Computed values

| Formula | Space group | System | Method | Remark | Result |
|---|---|---|---|---|---|
| TiN (553) surface | Fm-3m, #225 | unreconstructed vicinal of Ti-terminated (111), edge termination lowest in energy in PBEsol at midpoint chemical potentials, minimum coordination 3 (on Ti), Δn_N = +0.67 per period relative to crystal and terraces | DFT (PBEsol) | not checked against measurements | surface energy per unit area (chemical potentials midway between the pure elements' limits) 3.5 J m⁻² |
| reaction Pt(CH3)2(CO)2* + H* → Pt(CH3)(CO)2* + CH4* on Si-terminated PtSi(011) (axes b < a < c) precovered with 2.5 H per nm² | - | A = 1.58 nm² | optB88-vdW//rev-vdW-DF2 | the same calculation in rev-vdW-DF2 missed its lab check on clean surfaces' barriers | ΔE_a,app (covered − clean), with gas-phase reference states 0.03 eV |
| (101)-oriented alpha-cristobalite SiO2 with 4.9 Q3 Si-OH surface sites per nm² | - | gain peak (mostly the O-H stretch of weakly hydrogen-bonded OH bonded to Si; the lower in wavenumber of 2 such) in the infrared difference spectrum (after less before, reacting groups only, field normal to the surface, 20 cm-1 line width) of the step Sn-O-H* + HfCl4 → Sn-O-HfCl3* + HCl (earlier: SnCl4 binds at O-H and loses Cl as HCl, then H2O replaces the grafted group's Cl with OH, releasing HCl (three times)), simulation cell of 1.6 nm² | r2SCAN+rVV10 | not checked against measurements; the product may have lower forms | infrared intensity per cell of a single line as high as the gain peak 170 km/mol |
| amorphous oxide of Ga and Zn in the atomic ratio 5:1 | - | O atom (neighbours Ga at 1.78 Å (which has 4 O), Zn at 1.95 Å (5 O), Zn at 1.97 Å (4 O); 3.54 Å from the defect) at an O vacancy (charge 0; the missing O was bonded to 3 Ga and 1 Zn; nearest metals Ga at 1.6 Å, Ga at 1.8 Å, Ga at 2.1 Å, Zn at 2.7 Å and Ga at 3.5 Å), 1 eV broadening applied, energy calibrant: measured ZnO peak | r2SCAN with half a core hole | not checked against measurements; a learned potential made the glass | X-ray absorption cross-section σ at O K-edge peak 1 of 2 0.93 Mb; σ_peak (O K-edge, 2nd of 2 peaks) 1.04 Mb |